DFT results

1. *MoO2I2 → *MoO2I + *I on Mo(321) predosed with oxygen to 10.8 atoms nm⁻², surface cell area 1.11 nm²: rev-vdW-DF2 (remark: the layer rearranges into a higher form than its reference, and a lower one may exist) r(Mo···I) of the scissile bond in the transition structure 4.04 Å, TS imaginary mode frequency with a frozen slab (absolute value) 34 cm⁻¹, Bader charge on the adsorbate in the transition state (net) -1.69 e, zero-point energy correction to the forward activation energy -0.01 eV